{"compound": "(110) NbN surface", "space_group": "#109", "system": "17.5 Å thick", "method": "DFT-LDA", "ionization potential [eV]": 2.92}
{"compound": "GeSSe", "space_group": "#10", "system": "sheet, 1L", "method": "r2SCAN meta-GGA", "ionization potential [eV]": 5.98}